a shorted capacitor of polar (Pca21) Hf0.5Zr0.5O2 (001) between TaC(110) electrodes (8 cation planes thick, ordered alloy, rock-salt TaC strained to fit the film, abrupt single-domain model, polarization counted from cubic fluorite) was studied in LDA on r2SCAN+rVV10 geometries (remark: the same calculation in r2SCAN+rVV10 missed its lab check; includes any change in the interface's bonding), where its change in electron Schottky barrier height on polarization reversal (P away from minus toward the electrode) equals 1.13 eV. An O atom (bonded to 2 Ga and 1 Zn; 2.88 Å from the defect) at interstitial H (charge -1; as H on metal; nearest metals Ga at 1.6 Å, Ga at 2.5 Å, Zn at 2.7 Å, Ga at 2.8 Å and Zn at 3.0 Å) in amorphous GaZnO_x (Ga/Zn = 1/1) was studied in r²SCAN (remark: not checked against measurements; a learned potential made the glass; usually not the lowest form at this charge; includes a lasting rearrangement of the glass; without the cell's charged background, about 0.2 eV higher per unit of positive charge; with the core hole its sign may differ), where its initial-state contribution to the O 1s binding energy shift from the average over O atoms in the defect-free film equals 0.18 eV and its defect-induced initial-state shift in the O 1s binding energy of the same atom equals 0.03 eV. An ordered monolayer of the alcohol C10H5F17O (R-OH → RO* + ½ H2, R = 1H,1H,2H,2H-perfluorodecyl) on bare Rh(111) substrate (1-molecule cell, 2.3 molecules/nm²) was studied in rev-vdW-DF2 (remark: not checked against measurements), where its monolayer formation energy per molecule from the uncoated substrate and the vapor (negative values favorable) equals -0.87 eV, its area-normalized reaction energy with respect to the uncoated substrate and the vapor (negative values favorable) equals -2.0 eV/nm² and its φ (uncoated substrate) equals 5.46 eV. An O atom (bonded to 1 In and 3 Ga at 1.90 to 2.54 Å) in amorphous In-Ga oxide (In:Ga = 1:2) (defect-free, quenched sample 6) was studied in r2SCAN with semicore states (remark: such values missed their lab check; a learned potential made the glass), where its ¹⁷O quadrupolar coupling constant C_Q equals 2.85 MHz. An O atom (bonded to 1 W at 2.00 Å and 2 Zr at 2.09 to 2.12 Å; 3.4 Å from the defect's centre; 2.1 Å into the orthorhombic Hf0.5Zr0.5O2 from the electrode's outer plane that the polarization points towards) at C on O's site (in the electrode's outer plane that the polarization points towards) in a stack of orthorhombic Hf0.5Zr0.5O2 capacitor with W(001) electrodes and 6.0 excess oxygen atoms per nm² was studied in PBEsol ΔSCF on r2SCAN geometries (remark: atoms' shifts narrowly missed their lab check; one small model of the interface; the stack has a lower, rebuilt form; atoms move off their sites; the oxide's binding energies are probably too high), where its O 1s CEBE (zero at EF, scale calibrated to one measured line) equals 530.87 eV. Within PBEsol on rescaled r2SCAN geometries, a free-standing [001] nanowire (d = 0.43 nm) of Al3Ti (titanium trialuminide) [I4/mmm] (D0_22, 8-atom repeat unit (Al6Ti2)) (remark: partly reconstructed from the ideal cut) is found to have a maximum magnetic moment per atomic site of 1.38 μB, a lowest site magnetic moment (largest moment taken as positive) of -0.02 μB and a sum of local magnetic moments per 8-atom cell of 2.78 μB. The Ge–vacancy complex (Ge_Si–V_O) in α-quartz silica [P3221] (total magnetic moment 1 μB for q = +1 and 0 μB for q = 0, metastable configuration at q = 0) was studied in DD-r2SCAN (remark: one charge is never the lowest (negative U)), where its ΔQ (+1/0) equals 3.34 amu^½ Å and its maximum atomic displacement between charge states +1 and 0 equals 0.35 angstrom. A surface Si atom (bonded to 3 N, and to N of the adsorbate; 0.4 Å above the adsorbate-free surface's top heavy atom) beside intact adsorbed SiMe3(NMe2) on bare β-Si3N4 (10-10) surface (at a coverage of 0.76/nm²) was studied in r2SCAN+rVV10 (remark: a bond of the surface opens), where its shortest Si–N bond length equals 1.68 angstrom, its longest Si–N bond length equals 1.70 angstrom and its length of the Si-N bond to the adsorbed species equals 1.87 angstrom. Within r2SCAN on HSE06 geometries, the Si–Sr complex (Si_La–Sr_La) in A-lanthanum oxide (charge +1, spin 1/2, about C1 symmetry, nucleus: O with 5 La at 2.61 to 2.81 Å and 3 O at 2.80 to 2.98 Å, with the most spin) (remark: a lower, rearranged state exists; in a test radical the isotropic part was over 25% off the all-electron value) is found to have a ¹⁷O isotropic hyperfine coupling constant of -90.8 MHz and a ¹⁷O anisotropic HFCC A_aniso (A∥ = A_iso + 2A_aniso) of -116 MHz. The Cd–H complex (Cd_Ga–H_i) in zinc-blende gallium phosphide [F-43m] (charge -1, spin 1/2, about C3v symmetry, nucleus: P with 1 H at 1.51 Å, 3 Ga at 2.35 to 2.36 Å and 1 Cd at 2.68 Å, 1.51 Å from the atom with the most spin) was studied in HSE06 (remark: this charge is never the stable one), where its site spin magnetisation (Voronoi-cell integration) equals 0.123 electrons, its s-orbital spin population in the atom's PAW sphere equals -0.004 electrons, its net p-electron spin within the atom's projector augmented-wave sphere equals 0.002 electrons and its d-orbital spin population in the atom's PAW sphere equals 0.040 electrons. Within rev-vdW-DF2, the band of the C-C stretch of CH3 bonded to C (mixed with the rock of CH3 bonded to C; the higher in wavenumber of 2 such; one mode per cell) at the reacting site after the step O-AlMe(OiPr)* + H2O → O-Al(OH)(OiPr)* + CH4 (earlier: AlMe2(OiPr) monomer binds at O-H and loses Me as CH4) on a-InGaZnO4 (6.9 OH/nm²) (1.2 nm² supercell) (remark: such values missed their lab check in r2SCAN+rVV10; one small patch, and a learned potential made the glass; the product may have lower forms) is found to have a harmonic vibrational wavenumber ν̃ of 1130 1/cm. Within HSE06, N on O's site next to Si on Al's site in θ-Al2O3 [C2/m] (in its lowest form at each charge) (remark: not checked against measurements) is found to have a relaxation volume ΔV_rel of the 0 charge state of -0.5 Å^3, a slope of the defect formation energy versus biaxial strain in the (001) plane (tensile positive) for charge state 0 of -14 meV/% and a dE_f/dε (uniaxial stress ∥ [100], tensile ε > 0, q = 0) of -30 meV/%. Within r2SCAN+rVV10, beryllium- and hafnium-codoped wurtzite GaN, with 4.17% and 4.17% of cation sites occupied, respectively (zero stress, single Ga44Be2Hf2N48 SQS, homogeneous polarization switching via the nonpolar h-BN-like phase) is found to have an average relative displacement of anions and cations on polarization reversal of 1.265 angstrom and an effective charge per anion over the polarization reversal path of -2.97 e. Within r2SCAN ΔSCF on r2SCAN+rVV10 geometries, a surface O atom (bonded to Sn, and to Ti of the adsorbate; level with the adsorbate-free surface's top heavy atom) beside the adsorbed product of the step O-H* + TiCl4 → O-TiCl3* + HCl on hydroxylated rutile SnO2(110) slab, 4.7 terminal OH and 4.7 μ-OH per nm² (at a coverage of 0.78/nm²) (remark: its lab check passed, but had no case like this; the product may have lower forms) is found to have a binding energy Eb of the oxygen 1s level with respect to the vacuum level of the surface without adsorbates (calibrated to one measured line) of 535.66 eV, a ΔBE(O 1s) vs. the substrate peak of -0.34 eV, an O 1s core-level shift excluding final-state screening, relative to the same line of the substrate of -0.36 eV and a final-state contribution to the O 1s core-level shift relative to the substrate peak of 0.02 eV. A surface Si atom (bonded to F and 2 Si, and to F of the adsorbate; 1.5 Å below the adsorbate-free surface's top heavy atom) beside reacted hexafluorobutadiene (split into C4F5 (on Si) and F (on Si)) on F-covered Si(100)-p(2×1) with all dimers doubly occupied (one F per dimer Si) (at a coverage of 0.85/nm²) was studied in PBEsol ΔSCF on r2SCAN+rVV10 geometries (remark: its lab check passed, but had no case like this; other products may be lower), where its binding energy Eb of the silicon 2p3/2 level with respect to the vacuum level of the surface without adsorbates (calibrated to one measured line) equals 107.68 eV and its ΔBE(Si 2p3/2) vs. the substrate peak equals 2.05 eV. Within r2SCAN+rVV10, CF2 adsorbed on the Pt(111)(2×2)-O surface with O in fcc hollows at 1/4 ML (molecularly adsorbed at 0.94 per nm²) (remark: at best metastable, as a reacted form is lower in r2SCAN+rVV10; a bond of the surface opens) is found to have a d_min(C_ads-Pt_surf) of 2.07 angstrom, a d_min(C_ads-O_surf) of 1.31 angstrom and a largest change in carbon-fluorine bond length on adsorption of 0.059 angstrom. Within r2SCAN+rVV10 on rescaled rev-vdW-DF2 geometries, a subsurface P interstitial in TiSi(210) (Si/Ti termination) (axes b < c < a, 1.0 P atoms/nm², most stable site 2.15 to 4.3 Å deep) (remark: the same calculation in rev-vdW-DF2 missed its lab check on pure metals; metastable, as a structure with a displaced host atom lies over 1 eV lower) is found to have an E_abs = E(host + P) − E(host) − [E(PH3, gas) − 3/2 E(H2, gas)] of 2.34 eV and a ΔE relative to on-surface P of 3.33 eV. A Zn atom (with a share of the trapped electrons; neighbours O at 1.92 and 1.94 Å; nearest metal In at 2.69 Å; 1.75 Å from the defect) at an O vacancy (charge 0; the missing O was bonded to 1 In and 3 Zn; nearest metals Zn at 1.7 Å, In at 2.4 Å, Zn at 2.4 Å, Zn at 2.7 Å and Zn at 3.0 Å) in amorphous InZnO_x (In/Zn = 1/2) was studied in HSE06 ΔSCF on r2SCAN geometries (remark: not checked against measurements; a learned potential made the glass), where its core-electron binding energy shift ΔCEBE of Zn 2p from the Zn mean in the defect-free film equals 0.46 eV. Ta on Hf's site next to Y on Zr's site in HfZrO4 [Pc] (polar orthorhombic phase, Hf and Zr in alternate (001) planes, charge -1, spin 1/2, about C1 symmetry, nucleus: O with 1 Ta at 2.09 Å, 2 Zr at 2.13 to 2.25 Å and 1 Hf at 2.28 Å, 2.09 Å from the atom with the most spin) was studied in r2SCAN on HSE06 geometries, where its ¹⁷O quadrupole coupling constant equals -1.60 MHz and its site spin magnetisation (Voronoi-cell integration) equals 0.023 electrons. Within HSE06 on r2SCAN+rVV10 geometries, C-doped tetragonal (P42/nmc) HfO2 with C on 3.12% of anion sites and charge-compensating O vacancies on 3.12% of O sites (variable-cell relaxation to zero stress, Hf32C2O60 supercell) (remark: the same calculation in r2SCAN+rVV10 missed its lab check; the tetragonal cell is distorted, and is tetragonal only on average) is found to have a relative energy (polar Pca2_1 phase = 0) of -18.0 meV per formula unit. Within PBEsol ΔSCF on r2SCAN+rVV10 geometries, an N atom (in C6H18N3Zr; bonded to 2 C and Zr; one of 2 alike) of the adsorbed product of the step Zr(NMe2)4 → Zr(NMe2)3* + NMe2* on bare (100)-oriented germanium surface with asymmetric dimers in a primitive (2×2) pattern (at a coverage of 0.78/nm²) (remark: not checked against measurements; the product may have lower forms) is found to have a ΔEb(N 1s) vs. gas-phase Zr[N(CH3)2]4 (N bonded to 2 C and Zr) of 0.22 eV. interstitial H near the GeO2/Ge(110) interface (2.4 Å into Ge, measured from interface 2, 2 Ge bonds (q = +1), 1 Ge bonds (q = -1)) was studied in HISS (remark: one site in one model; a metastable level in HSE06; the same calculation in HSE06 missed its lab check), where its (+1/0) charge transition level above the Ge VBM equals 0.93 eV and its (0/-1) charge transition level above the Ge VBM equals 0.33 eV. Within RPBE//rev-vdW-DF2, the AlH(CH3)2* → AlH(CH3)* + CH3* step on a mixed Al/Rh-terminated RhAl(110) slab carrying 7.9 co-adsorbed CH3 per nm² beforehand (1.01 nm² surface supercell) (remark: the surface itself rearranges; the layer rearranges into a higher form than its reference, and a lower one may exist; it binds differently on the clean surface; the clean surface's value is doubtful) is found to have a transition-state energy relative to that on the clean surface, both referenced to the gas phase of 3.79 eV. Within r2SCAN with semicore states, a Ga atom (bonded to 5 O at 1.86 to 2.02 Å) in glassy Ga2O3 (defect-free, melt-quenched sample 6) (remark: such values missed their lab check; a learned potential made the glass) is found to have a ⁷¹Ga quadrupolar coupling constant C_Q of -13.0 MHz. the reactant complex (RC) of the oxidative addition IrCl3(g) + H2O(g) → IrH(OH)Cl3(g) (spin triplet) was studied in r2SCAN-D4//ωB97X-D3(BJ) (remark: not checked against measurements; strong spin-orbit coupling is left out), where its ΔH(298 K) relative to separated reactants equals -100.4 kJ/mol. gaseous ScCp2(SH) (name: bis(cyclopentadienyl)(sulfanyl)scandium) was studied in ωB97X-D3(BJ), where its min. Sc-C distance (centre to ligand) equals 2.430 angstrom, its maximum Sc–C distance (central atom to ligand) equals 2.452 angstrom, its distance between Sc and S equals 2.430 angstrom, its cyclopentadienyl–scandium–cyclopentadienyl angle equals 137 deg, its ∠(Cp–Sc–S)_min equals 108 deg and its maximum Cp_cent–Sc–S angle equals 114 deg. the reaction NiCp(NO)* → Ni(Cp)* + NO* on Si-terminated NiSi2(111) precovered with 5.2 I per nm² (1.15 nm² cell) was studied in optB88-vdW//rev-vdW-DF2 (remark: the same calculation in rev-vdW-DF2 missed its lab check on clean surfaces' barriers), where its TS energy vs. gas-phase reactant equals -0.34 eV. Within harmonic transition-state theory on rev-vdW-DF2, MoOF4* → MoF4* + O* on Mo(110) precovered with 10.7 F/nm² (1.12 nm² surface supercell) (remark: this method missed its lab check on clean surfaces' barriers; the layer rearranges into a higher form than its reference, and a lower one may exist; an adsorbed state may be short-lived; the layer has a lower arrangement that the search missed; the barrier may be far too high, as the top wasn't joined to the reactant; no saddle, as the path falls straight to the products; may be too fast, as any rise to the separated fragments isn't counted) is found to have a log10(kf/s⁻¹) at 200 °C of 8.5, a log10(kf/s⁻¹) at 300 °C of 9.3 and a log10(kf/s⁻¹) at 400 °C of 9.8. Within PBEsol ΔSCF on r2SCAN+rVV10 geometries, an F atom (in C4F4; bonded to C; F-C 1.34 Å; one of 2 alike) of reacted hexafluorobutadiene (split into C4F4 (on Hf and O) and 2 × F (on Hf)) on clean m-HfO2(001) (at a coverage of 0.95/nm²) (remark: not checked against measurements; the surface is metastable, as it has a lower form; other products may be lower) is found to have a core-level F 1s binding-energy shift (relative to F bonded to C in gaseous C4F6, a weighted mean over 6 such atoms) of -1.55 eV. gaseous CoFCl(tmeda) (name: chlorofluoro(tetramethylethylenediamine)cobalt) was studied in ωB97M-V//ωB97X-D3(BJ), where its weight of Co-centered 3d orbitals in the vertical-ionization hole orbital equals 86 %, its weight of Cl-centered 3p orbitals in the vertical-ionization hole orbital equals 8 %, its weight of F-centered 2p orbitals in the vertical-ionization hole orbital equals 6 % and its √⟨r²⟩ of the orbital emptied upon vertical ionization equals 1.1 angstrom. The F–F complex (F_O–F_O) in monoclinic zirconia [P21/c] (charge +1, spin 1/2, on the O site with 3 Zr at a mean 2.09 Å and the O site with 3 Zr at a mean 2.09 Å, about C1 symmetry, nucleus: Zr with 5 O at 2.11 to 2.20 Å and 2 F at 2.21 Å, with the most spin) was studied in HSE06 (remark: hardly checked against measurements for such a metal; the orbital term is left out, and may be large; the isotropic part lacks core polarization), where its ⁹¹Zr dipolar hyperfine term T (A∥ = a_iso + 2T) equals -14.5 MHz. Within PBEsol, random substitution of titanium by molybdenum in TiSi2 (titanium disilicide) [Fddd] (Ti-site fraction 19%, overall site fraction 6.2/100) is found to have an RMS atomic displacement from lattice sites of 0.02 angstrom and a maximum principal strain relative to the perfect crystal at equal volume, in any cell, ±2 percentage points of 0.3 %.